Simulation summary

MEAM (force field) run on fcc copper finished: longitudinal speed of sound in a polycrystal = 4.856 km/s, transverse speed of sound in a polycrystal = 2.400 km/s, elastic Debye temperature = 352.3 K; vs experimental value: longitudinal speed of sound 4660 m/s (ultrasonic), transverse speed of sound 2325 m/s (fcc), Debye temperature 315 K (3-layer polytype, calorimetric, Debye curve fitted where Cm = half of 3R)
EAM (force field) run on CoPtAl (F-43m, No. 216) finished: longitudinal speed of sound in a polycrystal = 4.345 km/s, transverse speed of sound in a polycrystal = 1.300 km/s, elastic Debye temperature = 176.9 K
PET-OMat-S (machine-learned potential) run on SnSi7 (P-43m), on the lattice of Si7Ge finished: longitudinal speed of sound in a polycrystal = 7.246 km/s, transverse speed of sound in a polycrystal = 3.971 km/s, elastic Debye temperature = 479.6 K
GFN1-xTB (tight binding) run on rock-salt titanium carbide finished: longitudinal speed of sound in a polycrystal = 9.527 km/s, transverse speed of sound in a polycrystal = 5.266 km/s, elastic Debye temperature = 816.4 K; vs experimental value: longitudinal speed of sound 10.03 km/s (298 K), transverse speed of sound 6.1 km/s (ceramic, 96% dense, pulse-echo ultrasonic), Debye temperature 940 K (from elastic constants, per gram-atom of alloy)